DFT results

Crystal; Symmetry; Case; Theory; Remark; Result
Al1 B1 Cu2 Se4; I-4; +3% uniaxial strain along [001]; r2SCAN; -; calculated band gap 1.8 eV
SrB2C2; I4/mcm; -; r2SCAN; -; "ρ 3.734 g/cm³; mean nearest-neighbour distance 1.808 Å; lattice parameter along the a axis 5.395 Å; lattice parameter c 8.144 Å; mean distance d_avg of the 16 nearest atoms from the Sr site 2.895 Å"
Li2 Rb1 Sb1; Fm-3m; -; HSE06; -; E_f -0.5 eV per atom
Al1 Ga2 Sb3; P31m; -; HSE06; -; calculated minimum direct energy gap 0.786 eV
Ge1 Ta1 Ti1; P4/nmm; -; HISS; -; calculated band gap 0.0 eV
As4 Ca3 Cd2 Cu2; P-3m1; -1.5% biaxial strain in the (11-20) plane; r2SCAN; -; lowest q = 0 optical phonon frequency ν_opt (minus sign if imaginary) 50.22 cm⁻¹
As1 P3 Si2 Sr2; C2; -; HISS; -; calculated band gap 2.2 eV
Cd4 Hg1 S2 Te3; R3m; -; MS0; doubtful: it includes the strain energy of another functional's geometry; E_f -0.5 eV per atom
In3 O7 P1; R3m; -; r²SCAN+rVV10; doubtful; directional harmonic mean hole mass ⟨1/m_h*⟩⁻¹ 2.708 m₀
Mo1 Nb2 Ru1; Fm-3m; -; RPA@r²SCAN; -; E_f -0.3 eV per atom
SrInClBr2; P21/m; -1.2% biaxial strain in the (001) plane; HSE06; -; calculated minimum direct energy gap 3.694 eV
Ta2TiWSi4; Pmm2; -; OFR2; -; V/N 15 Å³ per atom
C5 Cr1 Mo1 Si3; R3m; -; HSE12s; -; calculated band gap 0.0 eV
Al2 Co5 La1; I4/mmm; -; optB88-vdW; -; "electronic density of states near the Fermi level (within about 0.2 eV) 1.045 states/eV per atom; spin polarization near the Fermi level -44.87 %; maximum spin magnetic moment on a single atom 1.181 μB"
Ge1 Hf1 O8 Ti2; P2/m; -; PBEsol; -; "Hill shear modulus 111.9 GPa; isotropic Young's modulus in the Voigt–Reuss–Hill (VRH) scheme 288.5 GPa; ν_H 0.289; longitudinal sound speed in the polycrystalline material 7.805 km/s; aggregate shear-wave velocity V_S 4.252 km/s"
C1 N2 Nb3; Amm2; -; PET-OMat-S (machine-learned potential); -; lowest q = 0 optical phonon frequency ν_opt (minus sign if imaginary) 191.3 cm⁻¹